compound & symmetry & case & method & remark & result \\
\hline
pristine Mo(110) & - & MoO2Cl2 adsorbed on a full inhibitor layer of diethyl sulfide (bound by Et2S → C2H5S* + C2H5*; 2.6 per nm²), supercell area of 1.54 nm² & transition-state theory on r2SCAN+rVV10 & not checked against measurements; the inhibitors move aside, over an unknown barrier; with estimated vibrations & Arrhenius desorption activation energy of the intact molecule at 400 °C 3.92 eV; log10 of the prefactor of molecular desorption in s⁻¹ at 400 °C 18.2; base-10 logarithm of the rate constant for desorption of the intact molecule in s⁻¹ at 250 °C -19.7; base-10 logarithm of the rate constant for desorption of the intact molecule in s⁻¹ at 400 °C -11.2; base-10 logarithm of the rate constant for desorption of the intact molecule in s⁻¹ at 550 °C -5.9 \\
wurtzite AlN containing 16.7 at.% scandium relative to total cations & - & (0001) thin film under -1% biaxial strain, one quasirandom Al40Sc8N48 supercell & PBEsol & not checked against measurements & piezoelectrically stiffened longitudinal sound velocity along the c axis 9.76 km/s \\
vacancy of Sb in free-standing monolayer antimonene (buckled honeycomb) & - & - & r2SCAN+rVV10 & - & stable charge state at midgap Fermi level 0.00 e \\
the gas-phase dissociative electron attachment e⁻ + SeF2 → SeF + F⁻ & - & - & PBE0-D3(BJ)//ωB97X-D3(BJ) & not checked against measurements & thermochemical onset at 0 K 0.25 eV \\
SiCl3I* → SiCl3* + I* on the Si-terminated (10-11) surface of hexagonal MoSi2 & - & - & harmonic transition-state theory on RPBE//rev-vdW-DF2 & the reactant is unbound in this method, so this means little & log10 of the rate constant of the forward reaction in s⁻¹ at 200 °C 6.4; log10 of the rate constant of the forward reaction in s⁻¹ at 300 °C 7.5; log10 of the rate constant of the forward reaction in s⁻¹ at 400 °C 8.3 \\
amorphous In-Ga-O with In:Ga = 3:1 & - & In atom (bonded to 6 O; 3.67 Å from the defect) at an O vacancy (charge +2; the missing O was bonded to 2 In and 1 Ga; nearest metals In at 2.4 Å, In at 2.5 Å, Ga at 3.0 Å, In at 3.2 Å and Ga at 3.4 Å) & r2SCAN & such values missed their lab check, which had only other elements; a learned potential made the glass; the sign means little, as η is near 1 & ¹¹⁵In quadrupolar coupling constant C_Q -209 MHz; η (EFG) 0.93 \\
dimerized Si(100) slab (2×1 reconstruction, one terminal H per dimer atom) & - & band of the Ru-C stretch of CH bonded to two C and Ru (mixed with the motion of the slab's own bonds; Ru-Si stretch of Si bonded to Ru and four Si; the lower in wavenumber of 2 such; one mode per cell) at the reacting site after the step Si-H* + RuCp2 → Si-Ru(C5H5)* + CpH, simulation cell of 1.2 nm² & r2SCAN+rVV10 & the product may have lower forms; less sure, as it couples to atoms that were held & ν̃_harm 346 cm-1; harmonic frequency of the deuterated isotopologue (D replacing H) 335 cm-1 \\
wurtzite gallium nitride & P63mc & gallium-site iron, total magnetic moment 5 μB for q = 0 and 4 μB for q = -1 & DD-r2SCAN & this level is far from its measurements; such barriers missed their lab check, and real ones can be far lower & classical barrier to electron trapping by the defect in charge state 0, from configuration-coordinate curves 0.00 eV; ΔEb for e⁻ capture (Marcus), initial charge state 0 0.00 eV \\
o-HfO2 (Pca2₁, polar) & - & (111) thin film, -2% biaxial misfit strain, collective polarization reversal passing through the tetragonal structure & HSE06 on r2SCAN+rVV10 geometries & - & calculated band-gap energy (at the transition state) 6.49 eV \\
C54 titanium disilicide & Fddd & silicon-site antimony & r2SCAN & not checked against measurements & Ω_rel 10.0 Å^3; slope of the defect formation energy versus biaxial strain in the (001) plane (tensile positive) -162 meV/%; ∂E_form/∂ε for [100] uniaxial loading with free lateral relaxation, tensile strain positive -77 meV/% \\
gas-phase reaction HfCpCl3 + SiH(NH2)3 → HfHCpCl2 + SiCl(NH2)3 & - & second reactant: a molecular model of a hydride on nitride; surface modeled: silicon nitride & ωB97X-D3(BJ) & another of the model's groups binds in the highest saddle, which may lie too low & entropy of activation at 298 K and 1 bar (singlet pathway, from separated reactants) -221.9 J/(mol K); ZPE contribution to ΔH‡ relative to the separated reactants on the singlet surface 8.5 kJ mol⁻¹ \\
cyclo[CH2CH2CH2CHCH]* → cyclo[CH2CH2CHCHCH]* + H* on CsCl-type RuSi(110) with mixed Ru/Si termination & - & - & harmonic transition-state theory on RPBE//rev-vdW-DF2 & the reactant is unbound in this method, so this means little & log10 of the rate constant of the forward reaction in s⁻¹ at 200 °C 2.3; log10 of the rate constant of the forward reaction in s⁻¹ at 300 °C 4.2; log10 of the rate constant of the forward reaction in s⁻¹ at 400 °C 5.5 \\
antipolar orthorhombic (Pbca) Hf0.5Zr0.5O2 with La on 6.25% of the cation sites and compensating vacancies on 1.56% of the O sites & - & clamped to the polar phase's (111) plane at -3% biaxial strain, in its own lowest orientation, one quasi-random Hf15Zr15La2O63 cell & HSE06 on r2SCAN+rVV10 geometries & not checked against measurements & calculated band-gap energy (counting any defect levels) 4.97 eV \\
Y5Ir3 & P63/mcm & r2SCAN-relaxed structure & r2SCAN with spin–orbit coupling & the structure isn't fully relaxed & Fermi velocity averaged over the Fermi surface 2.35 ×10⁵ m/s \\
B–W pair (neutral atoms, isolated) & - & lowest-lying state found, measured from the free-atom dissociation limit & scalar-relativistic MP2 & not checked against measurements & pair interaction energy at an interatomic distance of 0.45 Å 789.8 eV; pair interaction energy at an interatomic distance of 0.5 Å 574.8 eV; pair interaction energy at an interatomic distance of 0.6 Å 322.0 eV \\
reaction Ru(EtCp)* + H* → Ru* + EtCpH* on Ru(0001) & - & EtCpH: 1-ethylcyclopentadiene & r2SCAN+rVV10//rev-vdW-DF2 & the same calculation in rev-vdW-DF2 missed its lab check; the saddle has no imaginary mode on a rigid slab; the saddle is only one stage's, and another may be higher; DFT didn't follow the whole path & Ea relative to separately adsorbed reactants 1.76 eV \\
a single Ru adatom on Co(0001) with Bi in a quarter of its top layer & - & - & RPBE & the same calculation in r2SCAN+rVV10 missed its lab check on metal adatoms; the adatom is metastable, as it's lower once it enters or rearranges the surface; the added element's arrangement is assumed & ΔE_ads from the free atom (negative = exothermic) -3.925 eV \\
Hf0.5Zr0.5O2, polar orthorhombic Pca21 structure, O sublattice 3.12% vacant with no charge compensation & - & at zero stress, single quasirandom Hf16Zr16O62 supercell without domain walls, tensor axes: 1 long axis, 3 along P (P = 0 in fluorite) & LDA & not checked against measurements & piezoelectric tensor component e33 -1.97 C/m2; piezoelectric tensor component e31 -1.10 C/m2; piezoelectric tensor component e32 -1.48 C/m2; piezoelectric tensor component e15 -0.15 C/m2; piezoelectric tensor component e24 0.73 C/m2 \\
β-Si3N4(0001) with 6.0 NH2/nm² and 6.0 NH/nm² & - & band of the symmetric N-C stretch of CH3 bonded to N (mixed with the rock of CH3 bonded to N; 3 modes per cell) at the reacting site after the step N-H* + Hf(NMe2)4 → N-Hf(NMe2)3* + HNMe2, simulation cell of 1.5 nm² & PBEsol & not checked against measurements; the product may have lower forms & infrared band strength per cell for out-of-plane polarisation 17 km/mol \\
corundum-type gallium oxide & - & oxygen-site arsenic & HSE06 & - & nearest-neighbour As–O distance, charge state +7 1.71 Å; magnitude of the As displacement from its lattice site for defect charge +7 2.31 Å; nearest-neighbour As–O distance, charge state +5 1.71 Å; magnitude of the As displacement from its lattice site for defect charge +5 1.19 Å; nearest-neighbour As–O distance, charge state +4 1.76 Å; magnitude of the As displacement from its lattice site for defect charge +4 1.26 Å \\
conversion of the ring species cyclo[C(CCH3)CCHCHCH]* to cyclo[C(CCH2)CCHCHCH]* with release of H* onto Al/Ni-terminated NiAl(110) & - & - & rev-vdW-DF2 & this method missed its lab check & barrier height from the adsorbed reactant to the transition state 0.63 eV \\
hydroxylated α-cristobalite SiO2(101) (single silanols, 4.9 OH/nm²) & - & Si atom (in a molecule with no bond to the surface; bonded to O and 3 C) of intact adsorbed SiMe3(OEt), surface coverage 0.61 nm⁻² & HSE06 ΔSCF on r2SCAN+rVV10 geometries & not checked against measurements & core-level Si 2p3/2 binding-energy shift (relative to Si bonded to O and 3 C in gaseous SiMe3(OEt)) 0.16 eV \\
wurtzite Al0.83Sc0.17N containing 2.08 at.% indium relative to total cations & - & zero stress, single Al39Sc8InN48 SQS, lowest-energy unconstrained switching path found, 48 f.u. reversed & HSE06 on r2SCAN+rVV10 geometries & - & calculated band-gap energy (at the transition state) 4.41 eV \\
SiH3Cl on a clean germanium (100) surface, p(2×2) reconstruction with asymmetric (buckled) dimers & - & molecular adsorption, coverage 0.78 nm⁻² & r2SCAN+rVV10 & at best metastable, as a reacted form is lower in r2SCAN+rVV10 & Bader charge on the adsorbate (net, positive for electron loss) 0.01 e; adsorption-induced vacuum level shift -0.33 eV \\
Hf–Re pair (neutral atoms, isolated) & - & lowest-lying state found, measured from the free-atom dissociation limit & scalar-relativistic Hartree-Fock & not checked against measurements; lacks spin-orbit coupling, which matters here & pair interaction energy at an interatomic distance of 1.1 Å 160.0 eV; pair interaction energy at an interatomic distance of 1.2 Å 97.79 eV; pair interaction energy at an interatomic distance of 1.3 Å 60.01 eV; pair interaction energy at an interatomic distance of 1.4 Å 36.88 eV; pair interaction energy at an interatomic distance of 1.5 Å 22.88 eV; pair interaction energy at an interatomic distance of 1.6 Å 14.60 eV \\
a single Rh adatom on two layers of pseudomorphic Rh on Ir(111) & - & - & r2SCAN+rVV10 & not checked against measurements; the program warned about an electronic state; functionals disagree on its spin; the slab's magnetism may be an artefact; the added element's arrangement is assumed & lowest hopping diffusion barrier 0.236 eV \\
anatase TiO2 with 5 Ge for Ti in 8 formula units & - & one quasi-random cell, stress-free, space group P2, the ideal anatase cell's axes a ≤ b, single domain at 0 K and fixed strain & LDA & the same calculation in r2SCAN+rVV10 missed its lab check & large-signal permittivity along b over ±1 MV/cm 17.8; P_ind along b (E = 1 MV/cm, stiffer sense) 1.49 μC/cm2; b-axis energy storage density (ESD) at 1 MV/cm in the stiffer sense 0.74 J/cm³; b-axis polarisation at 1 MV/cm relative to zero field (softer sense) 1.49 μC/cm2; dielectric energy density at 1 MV/cm applied in the more easily polarised sense of the b axis 0.75 J/cm³ \\
a free-standing (001) film of 6 cation layers cut from anatase (I41/amd) TiO2 & - & 2×2 cell, with 3 HF taken up on each face per 57 Å² cell & r2SCAN+rVV10 & not checked against measurements; these methods wrongly put other TiO2 phases below rutile & E − E(bulk P42/mnm rutile + free HF) at 0 K -68.7 meV per cation; parent-crystal energy referenced to the bulk P42/mnm rutile phase -4.3 meV per cation \\
BPSG (Si28B6P4O75 model, Si:B:P = 14:3:2) & - & reaction P-O + H2O → P-OH + H-O of one molecule with one P-O bond, at one P–O–Si linkage of 122° chosen for a low-energy product, scissile bond 1.58 Å, 4 O around the attacked P, 1 P and 1 Si around the leaving O & rev-vdW-DF2 on r2SCAN+rVV10 geometries & not checked against measurements; the glass is a bond-switching model & initial-state energy (molecule next to the bond) referenced to the free gas and the bare glass -0.52 eV \\
the gas-phase ion-pair formation e⁻ + TaCl3(OMe) → TaCl3⁻ + OCH3⁺ (rearranged) + e⁻ & - & - & B2GP-PLYP-D3(BJ)//ωB97X-D3(BJ) & not checked against measurements; a ground state's spin is unsure & thermochemical onset at 0 K 10.56 eV \\
CN(ads) on β-Mo2N(001) (Mo/N-term.) & - & - & RPBE//rev-vdW-DF2 & the same calculation in rev-vdW-DF2 missed its lab check & reaction energy to form it from the gases CH4, NH3 and H2 1.82 eV \\
surface reaction CH3CH(CH)NCHCNC(CH2)CH2* + O* ⟶ CH3CH(C)NCHCNC(CH2)CH2* + OH* on the Ni(111) slab & - & - & rev-vdW-DF2 & this method missed its lab check & Ea relative to separately adsorbed reactants 1.33 eV \\